Crystal	Space group	Theory	Volume [Å³ per atom]
monoclinic GeSeS	P2<sub>1</sub>/c, no. 14	r2SCAN+rVV10	28.1
YAu4P2F	Cmmm	r2SCAN+rVV10	22.8